## GeSi$_{2}$N$_{4}$ (P2$_{1}$/m), (001) biaxial strain, ε = +0.8%
GFN1-xTB (tight binding) results
E$_{strain}$: 1.375 meV atom⁻¹
average of the two in-plane principal stresses (tension taken as positive): 2.379 GPa